Calculated properties

Crystal & Symmetry & Case & Method & Result \\
\hline
LiMg7 & P-6m2 & - & AM05 & DOS within ~0.2 eV of E$_F$ 0.386 states/eV per atom \\
In$_5$N$_2$P$_3$ & Cm & ε$_{biax}$ = -1% in the (11$\bar{2}$0) plane & DFT (r2SCAN) & DOS within ~0.2 eV of E$_F$ 0.068 states/eV per atom; energy relative to the unstrained structure 1.980 meV/atom; ⟨σ$_∥$⟩ (tension positive) -1.540 GPa \\